We ran DD-r2SCAN on the V<sub>N</sub>–H<sub>i</sub> pair in β-Si<sub>3</sub>N<sub>4</sub> (N site surrounded by 3 Si atoms averaging 1.73 Å away, m<sub>tot</sub>(q = +1) = 1 μB, m<sub>tot</sub>(q = 0) = 0 μB, q = 0 not in its ground-state configuration) (remark: one charge is never the lowest (negative U); a lower electronic state was found; such values missed their lab check) and found that its emission width at 0 K (electron capture at charge +1) is 0.63 eV and its emission width at 0 K (hole capture at charge 0) is 0.63 eV.
We ran HISS on the H<sub>i</sub>–O<sub>i</sub> pair in baddeleyite-type HfO<sub>2</sub> (total spin moment of 1 μB in the -2 charge state and 0 μB in the -3 charge state, with a metastable structure in the -3 charge state) (remark: one charge is never the lowest (negative U); the pair isn't bound at some charges; one vibration describes it poorly; the host also self-traps holes; such values missed their lab check) and found that its emission width at 0 K (hole capture at charge -3) is 0.44 eV.